Simulation summary

[ωB97X-D3(BJ)] gaseous MoF4(NH2), name: amidotetrafluoromolybdenum: highest Hirshfeld spin population on one F atom = 0.08, Hirshfeld spin population on the amido ligand = 0.03
[ωB97X-D3(BJ)] gaseous i-C3F7I⁻, doublet, anion of: heptafluoro-2-iodopropane: highest Hirshfeld spin population on one F atom = 0.05, lowest Hirshfeld spin population on one C atom = 0.03, highest Hirshfeld spin population on one C atom = 0.40, Hirshfeld spin population on the I atom = 0.44
[ωB97X-D3(BJ)] gaseous WF3(NH2)⁻, doublet, anion of: amidotrifluorotungsten: highest Hirshfeld spin population on one F atom = 0.06, Hirshfeld spin population on the amido ligand = 0.03
[ωB97X-D3(BJ)] gaseous CF3CH2I⁻, doublet, anion of: 1,1,1-trifluoro-2-iodoethane: highest Hirshfeld spin population on one F atom = 0.04, Hirshfeld spin population on the C atom that bears no H = 0.06, Hirshfeld spin population on the CH2 group = 0.59, Hirshfeld spin population on the I atom = 0.29